DFT results

When the Pd-Au-Sn compound PdAuSn8 (C222, #21) ([001], [100] shear strain component = +3.38%) is calculated with RPBE (remark: doubtful), the density of states N(E) averaged over approximately EF ± 0.2 eV is 0.432 states/eV per atom.

We ran rSCAN on ordered Sn0.5Ge0.25Si0.25 (Pmm2, #25) (+1.5% equibiaxial strain in (100)) and found that its density of states N(E) averaged over approximately EF ± 0.2 eV is 0.047 states/eV per atom.

We ran vdW-DF-C09 on the Rh-Ag-Ni compound Rh6AgNi (P-6m2, #187) and found that its density of states N(E) averaged over approximately EF ± 0.2 eV is 1.758 states/eV per atom, its electron spin polarization in an energy window around EF is -21.04 % and its largest local magnetic moment (spin contribution) is 0.828 Bohr magnetons.

We ran optB88-vdW on the tin magnesium selenide SnMgSe2 (P4mm, #99) (under an applied pressure of 3 GPa) and found that its density of states N(E) averaged over approximately EF ± 0.2 eV is 0.164 states/eV per atom and its ⟨vF⟩ is 4.772 10⁵ m/s.